Simulation summary

r2SCAN predicts that a Ga atom (bonded to 4 O; 3.38 Å from the defect) at interstitial H (charge +1; as a hydroxyl; nearest metals In at 2.8 Å, Zn at 2.9 Å, In at 3.0 Å, Zn at 3.0 Å and In at 3.1 Å) in amorphous InGaZnO4 with a low mass density of 5.24 g cm⁻³ (remark: such values missed their lab check; a learned potential made the glass; includes a lasting rearrangement of the glass) has a C_Q (e²qQ/h) of ⁷¹Ga of 17.5 MHz and an asymmetry parameter η of the electric field gradient tensor of 0.43.
r2SCAN predicts that an O vacancy with added F near the interface of amorphous HfO2 on amorphous In3GaZn2O8 (2.0 Å into the amorphous HfO2 from interface 1) (remark: one site in one model; a lower structure may be missing; not checked against measurements) has an energy gain on capture of a free F atom (positive if bound), Fermi level at the a-In3GaZn2O8 valence band maximum of 3.45 eV, a F binding energy with E_F at midgap of a-In3GaZn2O8 (free-atom reference, positive = bound) of 4.04 eV and an energy released on binding a free F atom, with the Fermi level at the conduction-band minimum of amorphous In3GaZn2O8 of 4.63 eV.
DD-PBE0 on HSE06 geometries gives the Vac(O)–Vac(O) center in hexagonal GeO2 (charge +1, spin 1/2, about C1 symmetry, nucleus: Ge with 2 O at 1.78 Å and 1 Ge at 2.56 Å, with the most spin) (remark: this charge is never the stable one; the isotropic part lacks core polarization) a ⁷³Ge isotropic HF parameter a of -405 MHz and an anisotropic ⁷³Ge hyperfine coupling constant b (A∥ = a + 2b) of -22.6 MHz.
HSE06 gives S vacancy filled by NH in a freestanding 2H-WS2 monolayer (remark: not checked against measurements) a formation energy when neutral (from N2 gas, H2 gas and α-S) of 0.13 eV.
PBEsol ΔSCF on r2SCAN+rVV10 geometries gives a C atom (in CH3; bonded to 3 H, and to 3 Ru of the surface) of reacted SiMe3F (split into C2H6FSi (on Ru) and CH3 (on Ru)) on clean Ru(0001) (coverage 0.99 per nm²) (remark: not checked against measurements; other products may be lower) a core-level C 1s binding-energy shift (relative to C bonded to 3 H and Si in gaseous SiMe3F, after adding the adsorbate-free surface's work function) of -0.35 eV.
r2SCAN+rVV10 gives (001)-oriented polar orthorhombic Hf0.5Zr0.5O2 (space group Pca2_1) between short-circuited (110)-oriented tungsten electrodes (8 cation planes thick, ordered alloy, bcc W strained to fit the film, abrupt single-domain model, polarization counted from cubic fluorite, with 1/2 O removed and 1/2 F added for each outermost cation at its top interface, polarized toward the top interface, at the interface that the polarization points toward) (remark: not checked against measurements) an interfacial separation (outermost film cations to first electrode plane) of 2.57 Å, a buckling Δz of the first electrode plane of 0.31 Å, a net Bader charge on the half of the electrode adjacent to the interface of -1.42 e/nm², a Bader atomic charge averaged over the film's outermost F atoms of -0.81 e, a Bader atomic charge averaged over the film's outermost O atoms of -1.26 e and a maximum vertical offset Δz of the film's F from its outermost cations (positive toward the electrode) of 0.43 Å.
r2SCAN gives Br trapped at a vacancy of Si in TiSi2 [Fddd] (remark: not checked against measurements) a log10 of the vacancy concentration per host atom required to trap 50% of the Br at 100 °C of -64.3, a log10 of the vacancy concentration per host atom required to trap 50% of the Br at 400 °C of -35.7 and a log10 of the vacancy concentration per host atom required to trap 50% of the Br at 800 °C of -22.4.
r2SCAN+rVV10//rev-vdW-DF2 predicts that *N2H4 + *Cl → *NH2NH + *HCl on the mixed N/Ti-terminated TiN(100) surface (remark: the same calculation in rev-vdW-DF2 missed its lab check; freeing the products takes more than this barrier; only an estimate, as no saddle converged; a reactant or product has no intact minimum) has an E_a relative to separately adsorbed reactants of 1.69 eV.
r2SCAN+rVV10//rev-vdW-DF2 gives hfac* + HCOOH* → Hhfac* + HCOO* on Rh(211) (Hhfac: hexafluoroacetylacetone (enol), hfac: hexafluoroacetylacetonate) (remark: not checked against measurements; the slab's lower magnetic state isn't used) a reaction energy for separately adsorbed reactants and products of -0.71 eV.
HSE06 on r2SCAN geometries predicts that an O atom (bonded to 3 Zn; 2.53 Å from the defect) at interstitial H (charge -1; as H on metal; nearest metals Zn at 1.6 Å, Zn at 1.7 Å, Zn at 3.2 Å, Zn at 3.2 Å and Zn at 3.2 Å) in amorphous Ga-Zn-O with Ga:Zn = 1:5 (remark: such values missed their lab check; a learned potential made the glass; usually not the lowest form at this charge) has a ¹⁷O quadrupole coupling C_Q (eQV_zz/h) of 4.25 MHz.
r2SCAN gives an O atom (bonded to 3 Ga; 3.03 Å from the defect) at an O vacancy holding one H (charge -1; as H on metal; the missing O was bonded to 3 In and 1 Ga; nearest metals Ga at 1.7 Å, In at 1.8 Å, In at 2.5 Å, Ga at 3.6 Å and Ga at 3.7 Å) in amorphous In-Ga-O with In:Ga = 1:1 (remark: such values missed their lab check; a learned potential made the glass; metals trap two of the electrons, and in HSE06 such forms are almost never as stable as charge +1) a ¹⁷O quadrupole coupling C_Q (eQV_zz/h) of 5.60 MHz and an asymmetry parameter η of the electric field gradient tensor of 0.49.
ωB97X-D3(BJ) gives gaseous Co(CO)3(NO)⁻ (doublet, anion of: tricarbonyl(nitrosyl)cobalt) a Hirshfeld charge of the cobalt atom of -0.14 e, a lowest Hirshfeld charge on any carbonyl ligand of -0.20 e, a most positive Hirshfeld charge on a single CO ligand of -0.18 e, a Hirshfeld charge on the nitrosyl ligand of -0.30 e, a Co Hirshfeld spin population of -0.41 and a Hirshfeld spin population per carbonyl ligand (minimum value) of 0.04.
r2SCAN+rVV10 gives one HF molecule in sp²-bonded amorphous BN (at one cell's lowest site, centred 2.72 Å from the nearest atom of the undisturbed glass, closest contact H to N 1.74 Å, at rest) (remark: the glass is a bond-switching model; for the intact gas, which may also react with the glass) a Bader charge q_mol of the molecule of -0.08 e, a molecular bond length of 0.974 Å, a maximum host-atom displacement of 0.08 Å and a strain energy E_strain of the host glass of 0.07 eV.
r2SCAN molecular dynamics predicts that the recoil ejection of Al from the surface of clean Al(110) (kick along the outward normal to the Al atom, which has 7 Al-Al bonds to the surface and is outermost, 0.90 nm² cell at 0 K, one trajectory after a recoil of 4.102 eV) has a local magnetic moment in the atomic spheres of the Al at 9.73 fs of 0.00 μ_B, a local magnetic moment in the atomic spheres of the Al at 20.57 fs of 0.00 μ_B, a local magnetic moment in the atomic spheres of the Al at 30.44 fs of 0.00 μ_B, a local magnetic moment in the atomic spheres of the Al at 43.45 fs of 0.00 μ_B, a local magnetic moment in the atomic spheres of the Al at 58.16 fs of 0.00 μ_B and a local magnetic moment in the atomic spheres of the Al at 72.36 fs of 0.00 μ_B.
HSE06 predicts that the In(Hf) defect in monoclinic HfO2 (charge -1) has a distance between In and its 7th closest O neighbour of 2.38 Å and a bond-stretching force constant k between In and its 7th closest O atom of -0.1 eV/Å².
r2SCAN-D4//PBE0-D3(BJ) predicts that the gas-phase reaction CHI3 → CHI2 + I has a BDE at 298 K of 164.0 kJ/mol.